monoclinic SnIr2Se5 [P2/m] / r2SCAN+rVV10 / magnetic moment per atom: 0.0 μ_B/atom
Pd4O3Cl2 [I-4m2] / r2SCAN+rVV10 / magnetic moment per atom: 0.0 μ_B/atom
tetragonal ZnPS3 [P42] / r2SCAN meta-GGA / magnetic moment per atom: 0.0 μ_B/atom
tetragonal GdIr2Be2 [I4/mmm] / r2SCAN meta-GGA / magnetic moment per atom: 1.4 μ_B/atom
Mg2InGaO5 [P63mc] / r2SCAN meta-GGA / magnetic moment per atom: 0.0 μ_B/atom
MgH2F4 [P21/c] / r2SCAN+rVV10 / magnetic moment per atom: 0.0 μ_B/atom
FeO [C2/m] / r2SCANh / magnetic moment per atom: 0.3 μ_B/atom
tetragonal LiInS2 (lithium thioindate) [P-4m2] / r2SCAN meta-GGA / magnetic moment per atom: 0.0 μ_B/atom
rhombohedral KSbN2 [R-3m] / r2SCAN meta-GGA / magnetic moment per atom: 0.0 μ_B/atom
monoclinic CsSb2F7 [C2/c] / r2SCAN meta-GGA / magnetic moment per atom: 0.0 μ_B/atom
cubic Li9Al4As7 [F-43m] / r2SCAN meta-GGA / magnetic moment per atom: 0.0 μ_B/atom
rhombohedral Ac2MgTiO6 [R-3] / r2SCAN meta-GGA / magnetic moment per atom: 0.0 μ_B/atom